crystal & symmetry & functional & remark & enthalpy of mixing ΔH$_{mix}$ from the P$\bar{6}$2m end members Hf$_{3}$Cu$_{4}$Si$_{2}$ and Hf$_{3}$Cu$_{4}$Ge$_{2}$ [meV atom⁻¹] \\
\hline
Hf$_{3}$Cu$_{4}$SiGe & #174 & LDA & doubtful: it includes the strain energy of another functional's geometry & -0.858 \\